CrTiZrN3 [P3m1] (on the lattice of ZrTiMoN3) was studied in DFT (PBEsol), where its electronic DOS in a window of about ±0.2 eV centered on the Fermi energy equals 0.406 states/eV per atom, its DOS spin polarization near EF equals 3.34 % and its maximum site-projected spin moment equals 2.030 μB.
GaAl2As3 [P3m1] (-2.4% biaxial strain in the (0001) plane) was studied in DFT (PBEsol), where its volume per atom equals 22.2 Å3/atom.
Within RPBE, stannite SnFeCu2S4 (+1.5% uniaxial strain along [110]) is found to have an electronic DOS in a window of about ±0.2 eV centered on the Fermi energy of 0.287 states/eV per atom, a DOS spin polarization near EF of -61.12 % and a maximum site-projected spin moment of 3.169 μB.
Within WC, PbCdTi2 [Pmmm] is found to have a bulk elastic modulus of 102 GPa.
A sheet of MoSSe (+1% biaxial strain in its plane) was studied in DFT (PBEsol) (remark: without LO-TO splitting), where its highest Γ-point phonon frequency equals 424 cm⁻¹.
InGaAl8P10 [Cm] was studied in PET-MAD-S 1.6 (machine-learned potential), where its volume per atom equals 21.0 Å3/atom.
CsCl-type CuTi was studied in r²SCAN+rVV10, where its electronic DOS in a window of about ±0.2 eV centered on the Fermi energy equals 0.545 states/eV per atom, its avg. Fermi velocity vF equals 4.003 10⁵ m/s, its DOS spin polarization near EF equals -12.12 % and its maximum site-projected spin moment equals 0.658 μB.
Zr2Nb4C3N3 [P3m1] was studied in DFT (PBE), where its volume per atom equals 11.4 Å3/atom.
Within LDA+U, Rb3CrF6 [I4/mmm] is found to have a net spin moment of 0.30 μB/atom.
Zn6AgAu [R-3m] was studied in DFT-LDA, where its electronic DOS in a window of about ±0.2 eV centered on the Fermi energy equals 0.230 states/eV per atom.
Within PET-MAD-S 1.6 (machine-learned potential), Al2NP [P4/mmm] is found to have a volume per atom of 12.3 Å3/atom.
CoCsNO4 [Pna2_1] was studied in PBE+U, where its volume per atom equals 14.8 Å3/atom.
VLi8O6 [R-3] (+2% biaxial strain in the (0001) plane, other dimensions held) was studied in SevenNet-0 (machine-learned potential), where its strain energy equals 4.614 meV per atom and its mean in-plane stress σ∥ (positive = tensile) equals 4.182 GPa.
GaScN2 [P-6m2] was studied in DFT (PBE), where its volume per atom equals 12.5 Å3/atom.
MgCdTe2 [P3m1] (+1.6% biaxial strain in the (0001) plane, other dimensions held) was studied in DFT (PBEsol), where its mean nearest-neighbour distance equals 2.825 Å, its shortest Mg–neighbor distance in the first coordination shell equals 2.820 Å and its distance from magnesium to the furthest atom in its first coordination sphere equals 2.821 Å.
Within r2SCAN meta-GGA, GaSb [I-4m2] (at 1 GPa) is found to have an electronic DOS in a window of about ±0.2 eV centered on the Fermi energy of 0.348 states/eV per atom and an avg. Fermi velocity vF of 12.99 10⁵ m/s.